Calculated properties

* ZrCuSn (space group P-6m2), (11-20) surface, 6.6 Å film: vdW-DF2 electronic density of states near the Fermi level (within about 0.2 eV) 0.807 states/eV per atom
* InAlPSb (space group Pmm2), neutral Sb-on-P antisite (site 2 of 3), 24-atom cell, from the pure elements: MACE-MPA-0 (machine-learned potential) E_form 0.83 eV
* Ir4Rh (space group R-3m, rhombohedral), (10-11) surface plane, slab thickness = 9.3 Å: vdW-DF-C09 (remark: doubtful: it includes the strain energy of another functional's geometry) surface energy 3.85 J/m²
* ZrTaRu (space group I4mm, tetragonal), (100) surface plane, slab thickness = 11.1 Å: DFT (PBEsol) surface energy 2.81 J/m²
* Ba3Ca3As2P4 (space group P-62m): r2SCAN meta-GGA E_form -1.25 eV atom⁻¹
* ordered CdSe0.125Te0.875 (space group Fmm2, orthorhombic): DD-RSH-CAM theoretical max. energy gap near EF 1.515 eV, theoretical HOMO-LUMO energy gap ΔEHL 1.515 eV
* Ge2CSn3Si2 (space group Cm, monoclinic): r2SCAN meta-GGA E_form 0.29 eV atom⁻¹
* Au6Ag2Zn3 (space group C2/m, monoclinic), platinum incorporated on the silver sublattice, 1 of 6 replaced: HSE06 hybrid DFT (remark: doubtful) electronic density of states near the Fermi level (within about 0.4 eV) 0.226 states/eV per atom
* NbMo5PtAg (space group Pmm2, orthorhombic), indium incorporated on the silver sublattice, 1 of 4 replaced: r2SCAN+SOC (remark: doubtful: it includes the strain energy of another functional's geometry) substitutional energy -1.05 eV
* Cu2CrSe4, aluminum incorporated on the copper sublattice in a sheet, 1 of 8 replaced: HISS (remark: doubtful) CBM depth below vacuum 5.60 eV
* CoAg3C6N6 (space group P-31m), neutral N-on-C antisite, 32-atom cell: DFT-LDA cell spin magnetic moment 1 Bohr magnetons, maximum atom-resolved spin moment 0.656 Bohr magnetons
* ordered ZrS0.5Se1.5 (space group Pmn21, orthorhombic), 2D sheet, 1-layer: HSEsol CBM depth below vacuum 5.11 eV